First-principles data

[AM05] Ga4TeSeS2 (Amm2) (remark: doubtful: it includes the strain energy of another functional's geometry): energy relative to the Fmm2 order = -4.444 meV/atom
[GFN1-xTB (tight binding)] Cu3AgBr4 (P-43m, no. 215): hole mass (harmonic mean over directions) = 2.315 m_e, shear modulus (Hill average) = 9.04 GPa, Young's modulus (Hill average) = 25.49 GPa, elastic constant C11 = 55.56 GPa, elastic constant C12 = 43.53 GPa
[SevenNet-l3i5 (machine-learned potential)] ordered Ga0.8Al0.2N (R-3m, no. 166): energy of formation = -0.24 eV per atom
[r²SCAN] PbCaTi2O6 (P4/mmm, no. 123) (remark: doubtful: it includes the strain energy of another functional's geometry): energy of formation = -2.99 eV per atom